First-principles data

Calculations on Al1 In2 N3 [P-3m1, no. 164] (at p = 8 GPa) with revPBE+D3(BJ) yield a volume per atom of 11 Å³/atom.